Within r2SCAN, Ge substituting for C in V2AlC MAX phase [P63/mmc] (1 in 8) is found to have a lattice constant a of 2.935 Å, a lattice constant c of 13.21 Å, a mean distance from the doped site to its 6 nearest neighbours of 2.244 Å and a change in volume per atom of 4.351 %.
Within PBEsol, Ga7HgP4As4 [P1, #1] (middle pair) (remark: doubtful: the cell, or its vacuum, may be too small for this result) is found to have an interaction energy of the pair (negative for attraction) of -0.010 eV.
A neutral aluminum antisite on the silver site in BaAgAlGe2 [I-4m2, #119] (25-atom cell) was studied in PBEsol, where its density of states within about 0.4 eV of the Fermi level equals 0.389 states/eV per atom.
Within PBEsol+DMFT, PdNiIn2 [Fm-3m] is found to have a largest lasting moment of a d shell in the paramagnet of 0.063 μB, a largest instantaneous moment of a d shell of 0.930 μB and a mass enhancement of the quasiparticles of 1.192.
Within HSE06, Ba5Ta2Nb2O15 [P3m1, #156] (remark: doubtful: it includes the strain energy of another functional's geometry) is found to have an energy of mixing from Ba5Ta4O15 and Ba5Nb4O15 in the P-3m1 structure of 0.220 meV/atom.
Within HSE06@PBE, the Al2Ge2O7(001) surface [C2/c, #15] (4.6 Å film) is found to have an ionization potential of 7.90 eV.
A neutral Sb vacancy in Ra2MgSb2 [Ibam] (30-atom cell) was studied in r2SCAN, where its largest shift of a host atom equals 0.185 Å.
Within LDA, the (100) surface of Sc5NO5 [C2/m] (14.0 Å film) is found to have a density of states within about 0.2 eV of the Fermi level of 0.424 states/eV per atom.
Within LDA, the Ba2IrO3(100) surface [Immm, #71] (7.7 Å film) is found to have a density of states within about 0.2 eV of the Fermi level of 1.052 states/eV per atom.
Lead-site strontium in Rb2ThPbS4 [P2/m, #10] (1 in 4) was studied in r2SCAN, where its substitution energy equals -3.55 eV.
Ti substituting for Y in KYIn2Cl6 [R3] (1 in 4) was studied in PBEsol, where its computed widest gap near the Fermi level equals 1.886 eV and its computed gap between filled and empty levels equals 0.000 eV.
Within HSE06, RuCu8 [C2/m, #12] (remark: doubtful: a missing or small moment may come from starting with too little spin, or none) is found to have a density of states within about 0.4 eV of the Fermi level of 0.428 states/eV per atom.
Within PBEsol, Zr4Pd4SnGeSi2 [Pm, #6] is found to have a mean electron effective mass of 0.63 electron masses.
Sr6RhSb2 [P-62m, #189] was studied in PBEsol, where its volume equals 33.6 Å³ per atom.
The (110) surface of VTaNbC3 [I4mm] (8.7 Å film) was studied in vdW-DF2, where its density of states within about 0.2 eV of the Fermi level equals 0.499 states/eV per atom.
Within r2SCAN+rVV10, the V4NiGa(100) surface [Cmmm, #65] (5.9 Å film) is found to have a density of states within about 0.2 eV of the Fermi level of 1.024 states/eV per atom.
Within HSE06, Cl substituting for F in AuAgF6 [P312] (1 in 18) is found to have a lattice constant a of 5.479 Å, a lattice constant c of 5.208 Å, a mean distance from the doped site to its nearest neighbour of 2.259 Å and a change in volume per atom of 2.998 %.
Within r2SCAN+rVV10, indium-site magnesium in Ca5In [P4/mmm, #123] (1 in 4) is found to have a density of states within about 0.4 eV of the Fermi level of 0.894 states/eV per atom.
the NaGeP(11-20) surface [P6_3mc, #186] (3.6 Å film) was studied in HISS, where its ionization potential equals 4.19 eV.
The neutral indium self-interstitial in La2Pd3InSn4 [P-4m2, #115] (30-atom cell, from the pure elements) was studied in SevenNet-l3i5 (machine-learned potential), where its formation energy equals 2.08 eV.
The neutral oxygen vacancy (next to 2 Al and 1 Te) in CoAl2TeO8 [Cmmm, #65] (24-atom cell) was studied in r2SCAN+rVV10, where its net spin moment of the cell equals 8 μB and its largest spin moment on one atom equals 3.030 μB.
Within PET-MAD-S 1.6 (machine-learned potential), palladium-site titanium (site 2 of 2) in D022 NbPd3 (1 in 27) is found to have a substitution energy of 0.49 eV.
Within SevenNet-0 (machine-learned potential), a neutral K vacancy (7-fold site) in K2CuBr3 [Pnma] (48-atom cell, from the pure elements) is found to have a formation energy of 2.57 eV.
Within r2SCAN, the MgSc4Zr(101) surface [P4/mmm, #123] (12.4 Å film) is found to have a mean distance to the nearest neighbour of 3.109 Å, a distance between the film's outermost nuclei of 11.29 Å and a shortest distance between two atoms of 3.005 Å.
CuSiP2 [I-42d, #122] was studied in PET-OMAD-S (machine-learned potential), where its elastic constant C44 equals 22.05 GPa and its Poisson's ratio (Hill average) equals 0.422.
Within PET-OMAD-S (machine-learned potential), a neutral Ge vacancy in MgRuIrGe [F-43m] (32-atom cell, from the pure elements) is found to have a formation energy of 4.68 eV.
Within r2SCAN, a neutral As-on-P antisite (site 2 of 3) in InGa6P3As4 [R3m] (42-atom cell, from the pure elements) is found to have a formation energy of 0.19 eV.
Co3NiMn4 [Im-3m, #229] was studied in rMS-RPBEl, where its density of states within about 0.4 eV of the Fermi level equals 0.624 states/eV per atom, its spin polarisation near the Fermi level equals 74.82 % and its largest spin moment on one atom equals 3.218 μB.
A (110)-oriented film of CdSiSb2 (about 9 Å thick (on the ordered crystal's own axes), with As for the outermost Sb) was studied in SG4, where its electron affinity equals 4.34 eV.
Within HSE06, titanium-site cadmium in Ti4O5 [I4/m, #87] (1 in 16) (remark: doubtful: the cell isn't fully relaxed) is found to have a density of states within about 0.4 eV of the Fermi level of 0.174 states/eV per atom.
Magnesium-site silver in BaMgCu2 [R-3m, #166] (1 in 8) was studied in r2SCAN, where its substitution energy equals -0.10 eV.
the Co5Pt4(100) surface [I4/mmm, #139] (7.8 Å film) was studied in MACE-MPA-0 (machine-learned potential), where its surface energy equals 2.27 J/m².